Simulation summary

compound	space group	case	functional	remark	result	measured
SrMg5TeSe5	P1	-	PBEsol	-	calculated bandgap energy 1.73 eV	-
RbMn5S8	C2/m	-	SevenNet-l3i5 (machine-learned potential)	-	volume per atom 18.4 A^3/atom	-
2H-SnS2	P-3m1	Cr substituting for Sn, 1 in 9	HSE06	-	calculated largest gap near EF 1.437 eV; calculated energy gap between occupied and unoccupied states 0.086 eV; largest on-site spin moment 3.007 μB	undoped SnS2 (P-3m1): band gap = 2.17 eV
TlCuHfS3	Cmcm	Br dopant on a S site (3-fold site), sublattice concentration 1/18	HSE06	-	calculated energy gap between occupied and unoccupied states 0.000 eV	-
Tl3PO4	P63	Ge dopant on a P site, sublattice concentration 1/4	mBEEF	doubtful: it includes the strain energy of another functional's geometry	substitution energy 4.95 eV	-
InAl2P3	Cc	-	LDA	-	calculated largest gap near EF 1.514 eV; calculated energy gap between occupied and unoccupied states 1.514 eV	-
U2N2Te	I4/mmm	-	MACE-MPA-0 (machine-learned potential)	-	ΔHf -1.38 eV atom⁻¹	-
Cs2RuCl4Br2	I4/mmm	-	r2SCAN	-	magnetic moment 0.22 μB per atom	-